Formula  Space group  Method  Result
SrMg6Ag2  P4/mmm  r²SCAN  calculated band-gap energy 0.0 eV
PdTeBrCl  P1̄  r²SCAN+rVV10  Vzz(Cl) 21.8 ×10²¹ V/m²; Cl quadrupolar asymmetry parameter ηQ 0.17; Cl NQCC (absolute value) 43.1 MHz; highest nuclear quadrupole resonance frequency of chlorine 21.7 MHz